DFT results

formula & symmetry & system & functional & result \\
\hline
Ti3Al & Pmmn & (100) surface, 9.2 Å film & BLYP & work function φ 3.54 eV \\
AlInSi2Sr3 & Imm2, no. 44 & - & SOGGA & average DOS within approximately ±0.2 eV of the Fermi level 0.310 states/eV per atom \\